{"compound": "Ca2MnPt2", "space_group": "Immm", "method": "r2SCAN", "formation enthalpy [eV per atom]": -0.9}
{"compound": "Ba3NbAs3O", "space_group": "Pnma", "method": "HSE06", "volume per atom [Å^3/atom]": 32}
{"compound": "Li4Ti2V3O10", "space_group": "P-1", "method": "r²SCAN+U", "elastic shear modulus [GPa]": 68, "elastic modulus (E) [GPa]": 170}
{"compound": "(210)-oriented Ta2Ir surface", "space_group": "P42/mnm", "method": "r2SCAN", "surface energy per unit area [J/m²]": 3.0}
{"compound": "Cu2MgGeSe4", "space_group": "Pmn21", "method": "r2SCAN", "volume per atom [Å^3/atom]": 23}
{"compound": "Tl3AgTe2", "space_group": "P21/c", "method": "DD-RSH-CAM with spin-orbit coupling", "computed band gap [eV]": 0.7}
{"compound": "Mg15NbSi16O48", "space_group": "Cm", "method": "HSE06", "computed band gap [eV]": 2.5}
{"compound": "Pd5Se", "space_group": "C2/m", "system": "(111) surface", "method": "the study of adsorption in HSE06+D4 (starting from r²SCAN's structures)", "remark": "on one of two sides that nearly tie", "CH3 adsorption energy (HSE06+D4) [eV]": 0.35, "E_ads(C) − E_ads(CH3) (HSE06+D4) [eV]": 1.02}
{"compound": "SrGeTeO6", "space_group": "P312", "method": "r²SCAN+rVV10", "formation enthalpy [eV per atom]": -2.0}
{"compound": "PtGa", "space_group": "P63/mmc", "method": "r²SCAN with the RPA's correction", "RPA-corrected average energy of a set of vacancies [eV]": 1.66}
{"compound": "Cu2ZnSiSeS3", "space_group": "Pc", "method": "HSE06", "magnetization M [μ_B/atom]": 0.0}
{"compound": "GdN", "space_group": "Fm-3m", "method": "r²SCAN+rVV10", "compression modulus [GPa]": 163}